Simulation summary

HSE06 ΔSCF on r2SCAN+rVV10 geometries predicts that an O atom (bonded to C; accepting an H bond from O) of intact adsorbed CO2 on hydroxylated monoclinic HfO2(001), with 7.6 bridging OH per nm² (coverage 0.95 per nm²) (remark: its lab check passed, but had no case like this; a bond of the surface opens) has an EB(O 1s) (adsorbate-free surface E_vac = 0, calibrated to one experimental line) of 536.28 eV and an O 1s chemical shift referenced to the substrate's own O 1s line of 0.97 eV.

RPBE on rescaled rev-vdW-DF2 geometries gives a substitutional Nb atom in the top layer of Ru(101̄1) (remark: the same calculation in rev-vdW-DF2 missed its lab check on pure metals) a substitutional formation energy E_form (Nb supplied by solid niobium, Ru removed to solid ruthenium) of -0.83 eV and a solute segregation energy (zero at the corresponding site 4.4 Å deep, negative where this site is more stable) of -0.24 eV.

RPBE at r2SCAN's lattice predicts that a vacancy–silicon defect pair (V_{In}–Si_{In}) in CuAu-type In₀.₅Ga₀.₅As (In and Ga in alternate (001) planes (the real alloy is mostly random), charge -2, Cs symmetry) has an average distance between the defect Si and its 4 neighbouring As atoms in a supercell of 64 lattice sites sampled at a single k-point of 2.426 angstrom.

HSE06 ΔSCF on r2SCAN geometries gives an O atom (of a hydroxyl; neighbours Ga at 2.18 Å (which has 6 O), In at 2.22 Å (5 O), In at 2.45 Å (6 O); H at 0.967 Å; 0.97 Å from the defect) at an O vacancy holding two H (charge +2; as one H on metal and a hydroxyl; the missing O was bonded to 2 In and 1 Ga; nearest metals Ga at 1.9 Å, In at 2.2 Å, In at 2.2 Å, In at 3.4 Å and In at 3.7 Å) in In-Ga-O in the amorphous phase (In:Ga at. ratio 2:1) (remark: a learned potential made the glass; without the cell's charged background, about 0.2 eV higher per unit of positive charge) an EB(O 1s) − ⟨EB(O 1s, defect-free film)⟩ of 1.77 eV.

RPBE//r2SCAN+rVV10 predicts that the reaction BCl2* + H* → BCl* + HCl(g) (elimination from an adsorbed fragment; the group's Cl leaves with the other site's H, and its B atom bonds to that site) at the two atoms of one dimer (Ge-BCl2 and Ge-H) on otherwise H-covered Ge(001)-2×1 (2.56 nm² cell) (remark: not checked against measurements) has an activation energy of 2.35 eV.

r2SCAN meta-GGA gives a zirconium–nitrogen defect pair (Zr_{Al}–N_{O}) in α-aluminium oxide (charge -1, C1 symmetry, local vibrational mode: the only one) (remark: its lab check passed, but had no case like this; may lie within the host's longitudinal optical band) an isotopic shift in harmonic frequency on replacing the defect's ¹⁴N with ¹⁵N of -19.5 cm⁻¹.

HSE06 on r2SCAN geometries predicts that heavily Se-doped 4H-SiC (P6_3mc) with 6.25% substitution on the C sublattice (3.0×10²¹ cm⁻³) (periodic array of neutral dopants, site beside 4 Si (hexagonal), at the undoped r2SCAN lattice, site symmetry 3m, no spin-orbit coupling) (remark: not checked against measurements) has a computed intrinsic band gap of the host material of 3.137 eV.

PBEsol on HSE06 geometries gives a sodium–carbon defect pair (Naᵢ–C_{Si}) in quartz (silicon dioxide) (P3₂21) (charge 0, spin 1/2, about C1 symmetry, nucleus: Si with 4 O at 1.60 to 1.65 Å, 2.65 Å from the atom with the most spin) an atomic spin population (Voronoi partitioning) of 0.005 electrons.

HISS predicts that interstitial H near the interface of Al2O3 on Si(001) (0.0 Å into the amorphous Al2O3 from interface 2, the lower (001) face of Si against Al2O3, bonded to 1 Si at charge +1, bonded to 1 Si at charge -1) (remark: one site in one model; shallow levels aren't counted) has a thermodynamically stable charge state with the Fermi level at the Si valence band maximum of 1 e and a q(EF = EC), Si of -1 e.

r2SCAN+rVV10//rev-vdW-DF2 gives solid Ni(tBu-dad)2 (molecular crystal, space group P21/c) (remark: the same calculation in rev-vdW-DF2 missed its lab check on differences between like compounds) a static-lattice sublimation energy of 132.5 kJ/mol and a latent heat of sublimation at 298 K of 129.7 kJ/mol.

RPBE//rev-vdW-DF2 gives the reaction SiH2SiH2* → 2 SiH2* on Sc/Si-terminated ScSi(010) (axes c < a < b) (remark: not checked against measurements) an energy of reaction with all species adsorbed separately of 0.22 eV.

HSE06 hybrid DFT predicts that an iridium-for-germanium substitution in cristobalite-like germanium(IV) selenide (I4̄2d) has an Ir–Se nearest-neighbour bond length for charge -3 of 2.38 angstrom and an off-center displacement of Ir (charge state -3) of 0.58 angstrom.

r2SCAN meta-GGA gives a vacancy of Si in ZrSiO4 (I41/amd) (net spin 1 μB at charge -1 and 0 μB at charge -2, in a metastable form at charge -2) (remark: one charge is never the lowest (negative U)) a total mass-weighted distortion ΔQ (-1/-2) of 5.73 amu^½ Å and a maximum displacement of any atom between the q = -1 and q = -2 geometries of 0.67 angstrom.

r2SCAN+rVV10 predicts that polar orthorhombic (Pca21) Hf₀.₂₅Zr₀.₇₅O₂ with La on 12.5% of the cation sites and compensating vacancies on 3.12% of the O sites (stress-free, one quasi-random Zr21Hf7La4O62 cell, single domain, axis 1 the long one and 3 along the polarization as counted from fluorite) (remark: not checked against measurements; the polar phase is strongly distorted) has a second-order elastic constant C44 of 68 GPa, a second-order elastic constant C55 of 61 GPa and a second-order elastic constant C66 of 78 GPa.

r2SCAN meta-GGA gives the Rh-F complex formed by replacing two Cu atoms with one Rh and one F in cubic copper (Fm3̄m) (108-site supercell) (remark: this method missed its lab check on indium's pairs in Cu and Ag) a binding energy Eb in the most energetically favorable arrangement identified (positive values indicate attraction) of 0.021 eV.

GGA-PBEsol predicts that Tb-doped tetragonal (P42/nmc) ZrO₂ with Tb on 12.5% of cation sites and compensating vacancies on 3.12% of O sites (stress-free, one quasi-random Zr28Tb4O62 cell) (remark: the same calculation in r2SCAN+rVV10 missed its lab check; a more distorted form of the stress-free polar phase is lower) has a ΔE vs. Pca2_1 of -49.5 meV per formula unit.

rev-vdW-DF2 gives the decomposition of chemisorbed or physisorbed Hf(NH)F₂ to surface-bound Hf(NH)F and F on Hf/N-terminated HfN(100) a transition-state Hf–F bond length for the bond being broken of 3.57 angstrom, a magnitude of the imaginary vibrational wavenumber at the saddle point, slab kept rigid of 95 cm⁻¹, a net atomic Bader charges summed over the adsorbate in the transition state of -1.33 e and a ZPVE correction to the forward barrier height of -0.02 eV.

HSE06 on r2SCAN geometries gives an O atom (bonded to 3 In; to 3 In and 1 Zn without the defect; 3.31 Å from the defect) at an O vacancy (charge +2; the missing O was bonded to 3 In and 1 Zn; nearest metals Zn at 2.1 Å, In at 2.2 Å, In at 2.4 Å, In at 2.6 Å and In at 3.5 Å) in a-In–Ga–Zn–O with cation ratio In:Ga:Zn = 2:1:3 (remark: such values missed their lab check; a learned potential made the glass; includes a lasting rearrangement of the glass) a NQCC C_Q for ¹⁷O of 4.68 MHz.

HSE06 hybrid DFT gives a mercury-for-gallium substitution in alpha-gallium(III) nitride (charge 0, spin 1/2, about Cs symmetry, nucleus: Hg with 4 N at 2.17 to 2.32 Å, part of the defect, 2.32 Å from the atom with the most spin) an atomic spin population (Voronoi partitioning) of 0.077 electrons, a site-projected net spin of s character (PAW sphere) of -0.018 electrons, a p-projected spin magnetization within the atom's PAW sphere of 0.025 electrons and a d contribution to the site's PAW-sphere spin magnetisation of 0.067 electrons.

PBEsol on r2SCAN+rVV10 geometries predicts that an unsupported (001) nanosheet comprising 6 cationic layers of orthorhombic Pca21-Hf₀.₅Zr₀.₅O₂ (polar axis c, Hf and Zr in alternate planes, with 1 × (OH⁻ added on the positive face and H⁺ added on the negative face) per 26 Å² cell) (remark: not checked against measurements; rough, as the bare film leaves this phase) has a H₂O adsorption energy per pair of charges placed on the faces, relative to the clean slab (negative if exothermic) of -0.729 eV.

ωB97X-D3(BJ) gives the saddle point for the gas-phase SiHF(CH₃)₂ + HF → SiHF₂CH₃ + CH₄ protonolysis reaction (singlet path) a modulus of the imaginary frequency ω‡ of 920 cm⁻¹, a Si···H separation in the additional bonding contact between the reactants of 1.79 angstrom, a Mayer bond order of the additional Si–H bond between the two reactants of 0.15 and a sum of Hirshfeld charges on the atoms of the first reactant of 0.11 e.

LAK with a full core hole on r2SCAN geometries gives an O atom (neighbours Ga at 1.85 Å (which has 4 O), Ga at 1.87 Å (4 O), Ga at 1.97 Å (5 O)) (the lower in binding energy of 2 such) in amorphous Ga-Zn oxide (Ga:Zn = 2:1) (defect-free, quenched sample 3, 1 eV broadening, energy scale calibrated to ZnO's measured peak) (remark: not checked against measurements; a learned potential made the glass) an O K-edge XAS peak cross-section (1st of 2 peaks) of 0.99 Mb and an O K-edge XAS intensity at the top of peak 2 of 2 (as a cross section) of 1.08 Mb.

HSE06-D3(BJ)//r2SCAN+rVV10 gives the reaction GaI2* + F* + SiI4(g) → GaI3* + SiFI3(g) at the added Ga atom (originally bonded to 6 F) on (011̄2) surface of GaF₃ with one extra GaF₃ unit (2.01 nm² cell) (remark: not checked against measurements; a state may be metastable) a ligand uptake energy (negative = exothermic) of -0.66 eV.

r2SCAN ΔSCF predicts that a lead-for-zinc substitution in zinc-blende ZnSe (charge 0, atom: Se with 3 Zn at 2.43 Å and 1 Pb at 2.85 Å, 2.9 Å from the defect) (remark: such values missed their lab check, which had only other elements) has an EB(Se 3d) − EB(Se 3d, perfect crystal) of -0.42 eV, an initial-state component of the selenium 3d XPS chemical shift, referenced to the defect-free host of -0.28 eV and a core-hole screening component of the selenium 3d XPS chemical shift vs. the defect-free crystal of -0.14 eV.